Computed values

formula	space group	system	method	remark	result
WMoO6	-	sheet, +3% biaxial strain in its plane	GGA-PBE	doubtful	largest O–ligand distance in the first coordination shell 2.204 Å
ordered Sn0.5Si0.5O2	#14	+1.2% (001) biaxial strain	r²SCAN	-	largest O–ligand distance in the first coordination shell 2.089 Å; ε_⊥ (normal to the (001) plane) -0.731 %
WTi2VO8	#47	[100] axis strained uniaxially by -0.5%	GGA-PBE	-	largest O–ligand distance in the first coordination shell 2.029 Å; average transverse strain 0.163 %
SnGeSi2O8	#44	-	GGA-PBEsol	-	largest O–ligand distance in the first coordination shell 2.012 Å
BaCa2Ti3O9	#65	at 6 GPa	r²SCAN	-	largest O–ligand distance in the first coordination shell 1.951 Å; volumetric change -2.940 %
B-Ta2O5	C2/c	+2.25% biaxial strain in the (010) plane	r²SCAN	-	largest O–ligand distance in the first coordination shell 2.163 Å; ε_⊥ (normal to the (010) plane) -1.880 %
CsHSO4	#14	-1% (100) biaxial strain	GGA-PBE	-	largest O–ligand distance in the first coordination shell 1.548 Å; ε_⊥ (normal to the (100) plane) 0.991 %
LiAg3O2	#72	+1% (001) biaxial strain	GGA-PBE	-	largest O–ligand distance in the first coordination shell 2.159 Å; ε_⊥ (normal to the (001) plane) -0.644 %
sinoite (Si2N2O)	-	at 16 GPa	GGA-PBEsol	-	largest O–ligand distance in the first coordination shell 1.620 Å; volumetric change -14.39 %
GeSi2O6	#5	+0.5% (010) biaxial strain	GGA-PBE	doubtful	largest O–ligand distance in the first coordination shell 1.770 Å
MoNbTi2O8	#12	-2% (010) biaxial strain	GGA-PBEsol	-	largest O–ligand distance in the first coordination shell 2.031 Å; ε_⊥ (normal to the (010) plane) 2.229 %
Sr2HfTiO6	#38	[010] axis strained uniaxially by -2%	GGA-PBE	-	largest O–ligand distance in the first coordination shell 2.091 Å; average transverse strain 0.503 %
Ca2ZnO3	#71	-	GGA-PBE	-	largest O–ligand distance in the first coordination shell 2.425 Å
NbMoO5	#38	-	GGA-PBEsol	-	largest O–ligand distance in the first coordination shell 2.070 Å
Y2TaNbO8	#5	-2.25% (100) biaxial strain	GGA-PBEsol	-	largest O–ligand distance in the first coordination shell 1.943 Å; ε_⊥ (normal to the (100) plane) 1.582 %
RbOH	P21/m	+0.8% biaxial strain in the (001) plane	GGA-PBE	-	largest O–ligand distance in the first coordination shell 0.973 Å
ordered Ge0.5Si0.5O2	#3	[001] axis strained uniaxially by -1.5%	r²SCAN	-	largest O–ligand distance in the first coordination shell 1.742 Å; average transverse strain 0.296 %
ordered Mg0.25Zn0.75O	#25	-	GGA-PBEsol	-	largest O–ligand distance in the first coordination shell 1.982 Å
TaVO5	#63	at 2 GPa	r²SCAN	-	largest O–ligand distance in the first coordination shell 1.955 Å; volumetric change -2.821 %
IrMoO5	#38	+3% (001) biaxial strain	GGA-PBE	-	largest O–ligand distance in the first coordination shell 2.065 Å; ε_⊥ (normal to the (001) plane) -1.099 %
brookite (TiO2)	-	+0.5% (001) biaxial strain	GGA-PBEsol	-	largest O–ligand distance in the first coordination shell 2.057 Å
MgCdZn2O4	Pmm2	-	LDA	-	largest O–ligand distance in the first coordination shell 2.171 Å
Pb2Se2VO8Cl	#4	at 6 GPa	r²SCAN	-	largest O–ligand distance in the first coordination shell 1.957 Å; volumetric change -8.911 %
CuSnO2	#74	-1% (100) biaxial strain	GGA-PBEsol	-	largest O–ligand distance in the first coordination shell 1.927 Å; ε_⊥ (normal to the (100) plane) 0.363 %